When tetragonal Hf1 Ir12 Sc3 (P4/mmm) is calculated with r2SCAN, the energy of formation is -0.70 eV/atom. We ran r²SCAN+rVV10 on orthorhombic Cs2 Cu1 P1 (Cmcm) and found that its energy of formation is -0.42 eV/atom. We ran r2SCAN on orthorhombic Hf1 Sc3 Si8 (Pmm2) and found that its energy of formation is -0.53 eV/atom. We ran r2SCAN on rhombohedral Cu2 La3 Ni7 (R-3m) and found that its energy of formation is -0.25 eV/atom.